Computed values

hybrid DFT (HSE06) predicts that an aluminum dopant on a magnesium site complexed with a vacancy on the magnesium sublattice in rock-salt MgO (charge +1, spin 1, about C2v symmetry, nucleus: Mg with 6 O at 2.01 to 2.23 Å, 2.23 Å from the atom with the most spin, mean of 2 alike) (remark: the isotropic part lacks core polarization) has an A_iso(²⁵Mg) of 2.79 MHz and an anisotropic ²⁵Mg hyperfine coupling constant b (A∥ = a + 2b) of -0.43 MHz.